Computed values

crystal	case	method	remark	result
Si–O bond cleavage in the silicon oxynitride cluster model Si(NH2)(OH)2-OSiH3 by HF in aqueous solution	3 further explicit waters, etchant at 1 mol/L, associative path	LC-ωPBE-D3(BJ)/SMD//B3LYP-D4	this method missed its lab check	Gibbs energy of the third intermediate relative to the separated reactants (adduct, 25 °C) 18.9 kJ/mol; Gibbs energy of the fourth transition state relative to the separated reactants (Si-O breaks, 25 °C) 24.0 kJ/mol; Gibbs energy of the product complex relative to the separated reactants (25 °C) -29.1 kJ/mol
aqueous Si-N scission with H3PO4 as the etching species (Si(NH2)3-N(CH3)SiH3 cluster for SiCN)	3 further explicit waters, etchant at 1 mol/L, associative path	PBE0-D3(BJ)/SMD//B3LYP-D4	this method missed its lab check	Gibbs energy of the third intermediate relative to the separated reactants (adduct, 25 °C) -58.2 kJ/mol; Gibbs energy of the fourth transition state relative to the separated reactants (Si-N breaks, 25 °C) -38.8 kJ/mol; Gibbs energy of the product complex relative to the separated reactants (25 °C) -66.5 kJ/mol
breaking of the Si–O bond in the SiO2 model compound SiF3-OSi(OH)3 by HF combined with ethanoic acid under aqueous conditions	3 further explicit waters, etchant at 1 mol/L, its parts already together, associative path	ωB97M-V/C-PCM//B3LYP-D4	this method missed its lab check	Gibbs energy of the third intermediate relative to the separated reactants (adduct, 25 °C) 11.2 kJ/mol; Gibbs energy of the fourth transition state relative to the separated reactants (Si-O breaks, 25 °C) 28.8 kJ/mol; Gibbs energy of the product complex relative to the separated reactants (25 °C) 27.2 kJ/mol
the aqueous cleavage of the Si-N bond of SiF3-N(SiH3)2 (a cluster model of silicon nitride) by HF	3 further explicit waters, etchant at 1 mol/L, associative path	PBE0-D3(BJ)/SMD//B3LYP-D4	this method missed its lab check	Gibbs energy of the third intermediate relative to the separated reactants (adduct, 25 °C) -20.8 kJ/mol; Gibbs energy of the fourth transition state relative to the separated reactants (Si-N breaks, 25 °C) -10.2 kJ/mol; Gibbs energy of the product complex relative to the separated reactants (25 °C) -34.1 kJ/mol
the aqueous cleavage of the Si-O bond of SiF3-OB(OH)3⁻ (a cluster model of borosilicate glass) by F⁻	3 further explicit waters, etchant at 1 mol/L, associative path	ωB97M-V/C-PCM//B3LYP-D4	this method missed its lab check; continuum solvation is poor at so high a charge	Gibbs energy of the third intermediate relative to the separated reactants (adduct, 25 °C) -10.0 kJ/mol; Gibbs energy of the fourth transition state relative to the separated reactants (Si-O breaks, 25 °C) 20.7 kJ/mol; Gibbs energy of the product complex relative to the separated reactants (25 °C) -7.0 kJ/mol
Si(NH2)3-N(SiH3)2 + NH4⁺/HF2⁻ reaction in water (Si–N cleavage, silicon nitride cluster model)	3 further explicit waters, etchant at 1 mol/L, its parts already together, associative path	ωB97M-V/SMD//B3LYP-D4	this method missed its lab check	Gibbs energy of the third intermediate relative to the separated reactants (adduct, 25 °C) -55.7 kJ/mol; Gibbs energy of the fourth transition state relative to the separated reactants (Si-N breaks and H transfer, 25 °C) 27.0 kJ/mol; Gibbs energy of the product complex relative to the separated reactants (25 °C) -71.3 kJ/mol
Si–N scission reaction between F⁻ and a water-solvated silicon nitride cluster (Si(NHSiH3)2F-NHSiH3)	3 further explicit waters, etchant at 1 mol/L, associative path	r²SCAN-D4/SMD//B3LYP-D4	this method missed its lab check	Gibbs energy of the third intermediate relative to the separated reactants (adduct, 25 °C) 42.8 kJ/mol; Gibbs energy of the fourth intermediate relative to the separated reactants (adduct, 25 °C) 38.9 kJ/mol; Gibbs energy of the fourth transition state relative to the separated reactants (Si-N breaks, 25 °C) 40.4 kJ/mol; Gibbs energy of the product complex relative to the separated reactants (25 °C) -27.8 kJ/mol
H2O2-driven Ga–P bond oxidation involving H3O⁺ in aqueous medium for a cluster mimicking GaP (Ga(OH)2(H2O)-PH2)	3 further explicit waters, etchant at 1 mol/L, its parts already together, multistep oxidation	PBE0-D3(BJ)/SMD//B3LYP-D4	this method missed its lab check; includes the metal's uptake of water; the metal may hold too few waters	Gibbs energy of the third intermediate relative to the separated reactants (with the bond whole and a new group other than water on the metal after the oxidant has split, 25 °C) -361.5 kJ/mol; Gibbs energy of the fourth transition state relative to the separated reactants (2 H transfers, 25 °C) -351.0 kJ/mol; Gibbs energy of the fourth intermediate relative to the separated reactants (with the bond whole and a new group other than water on the metal after the oxidant has split, 25 °C) -356.6 kJ/mol; Gibbs energy of the fifth transition state relative to the separated reactants (Ga-P breaks, 25 °C) -339.9 kJ/mol; Gibbs energy of the product complex relative to the separated reactants (25 °C) -375.2 kJ/mol